LDA predicts that GaGe2Sb(110) surface (space group No. 122) (thickness t = 6.3 Å) (remark: doubtful: it includes the strain energy of another functional's geometry) has a surface formation energy of 0.81 J m-2.
SevenNet-l3i5 (machine-learned potential) predicts that a neutral vacant magnesium site (Va(Mg)) (next to 3 Ag, 1 Mg and 12 Zn) in Zn8AgMg3 (space group No. 156) (36-atom supercell, elemental reference states) has a ΔE_f of 0.97 eV.
HISS+SOC gives a neutral vacant selenium site (Va(Se)) (next to 3 Bi) in a sheet of BiAsSe3 (periodic cell with 45 atoms) a calculated width of the largest electronic gap close to E_F of 0.589 eV and a calculated electronic gap between occupied and empty levels of 0.589 eV.
r2SCAN predicts that silicon substituting for phosphorus (Si(P)) in ZnAgPO4 (space group No. 82) (1-in-5 replacement) has a ΔE_sub of 0.67 eV.
HSE12s gives BaAg3In4 (space group P4/mmm) a density of states within about 0.4 eV of the Fermi energy of 0.404 states/eV per atom.
HSE06 gives the (100) surface of SrLaNiO4 (space group I4mm) (9.5 Å film) a density of states within about 0.2 eV of the Fermi energy of 0.051 states/eV per atom and a largest single-site spin moment (m_max) of 1.325 μ_B.
r2SCAN predicts that Lu substituting for Mo (site 1 of 2) in MoN (space group P63/mmc) (25% Lu) (remark: doubtful: the average over energy may be far from the value at the Fermi level itself, and can even change the other way) has a density of states within about 0.4 eV of the Fermi energy of 0.341 states/eV per atom.
PBEsol predicts that Ga3ZnLa (space group No. 11) has a lowest zone-centre optic mode frequency (negative when imaginary) of 54.57 1/cm.
HSE06 gives Sn2Pd2Ba(100) surface (space group No. 129) (thickness t = 7.1 Å) a density of states within about 0.2 eV of the Fermi energy of 0.596 states/eV per atom.
HISS predicts that a (100) film of PtTi2 (≈8 Å thick, Pt → Cu substitution at the outermost Pt sites) has a density of states within about 0.2 eV of the Fermi energy of 0.721 states/eV per atom.
r2SCAN gives lanthanum substituting for strontium (La(Sr)) in Pd4Sr2GeAs3 (space group No. 21) (1-in-6 replacement) a lattice parameter along the a axis of 6.221 Å, a unit-cell edge length b of 6.229 Å, a c lattice constant of 10.23 Å, a mean distance between the dopant and its 16 nearest neighbours of 3.352 Å and a per-atom volume change ΔV/V_0 of -0.295 %.
PBEsol gives NbZr5C6 (space group No. 12) a lowest zone-centre optic mode frequency (negative when imaginary) of 179.8 1/cm.